Task: estimate the DFT (r2SCAN) result for K6Cd3O [C2/m].
Answer: lowest zone-center optical phonon frequency (negative if imaginary) 11.02 cm⁻¹

Task: estimate the DFT-PBEsol result for Ti2ZnGe [P4/mmm].
Answer: atomic volume 15 Å³/atom